First-principles data

Calculations on wurtzite AlN with Y on 33.3% of the cation sites ((0001) film at +3% biaxial strain, one quasi-random Al32Y16N48 cell, uniform polarization reversal through the layered hexagonal structure) with r2SCAN yield a P_s = ΔP/2 along the c axis of 89.1 μC/cm². With r2SCAN, we obtain for wurtzite-type AlN with gallium substituted on 16.7% and yttrium on 16.7% of the cation sites (σ = 0, Al32Ga8Y8N48 SQS (one configuration), homogeneous P reversal, wurtzite → h-BN-like → inverted wurtzite) a P_s = ΔP/2 along the c axis of 120.4 μC/cm². With PBEsol, we obtain for wurtzite-type AlN with boron substituted on 4.17% and yttrium on 4.17% of the cation sites (σ = 0, Al44B2Y2N48 SQS (one configuration), homogeneous P reversal, wurtzite → h-BN-like → inverted wurtzite) a P_s = ΔP/2 along the c axis of 133.0 μC/cm². With r2SCAN, we obtain for wurtzite Al0.67Sc0.33N with Zn on 8.33% of the cation sites and O on 8.33% of the anion sites (stress-free, one quasi-random Al28Sc16Zn4N44O4 cell, uniform polarization reversal through the layered hexagonal structure) a P_s = ΔP/2 along the c axis of 102.0 μC/cm². With r2SCAN, we obtain for BeO (wurtzite), Mg content 8.33% of cation sites (σ = 0, Be44Mg4O48 SQS (one configuration), homogeneous P reversal, wurtzite → h-BN-like → inverted wurtzite) a P_s = ΔP/2 along the c axis of 117.2 μC/cm². With r2SCAN, we obtain for polar orthorhombic (Pca21) Hf0.5Zr0.5O2 ((101) film at +1% biaxial strain, one quasi-random Hf16Zr16O64 cell, uniform polarization reversal with the polar and spacer layers swapping roles) (remark: not checked against measurements) a P_s = ΔP/2 along the c axis of 49.3 μC/cm².